DFT results

* NiCl2 adsorbed on Si-terminated NiSi2(111) precovered with 15.6 Ni per nm², 1.15 nm² cell: rev-vdW-DF2 minimum adsorbate–surface Ni–Si distance 2.33 angstrom, shortest bond from adsorbate Ni to surface Ni 2.42 angstrom, minimum adsorbate–surface Cl–Ni distance 2.23 angstrom, internal Ni-Cl bond length of the adsorbate 2.17 angstrom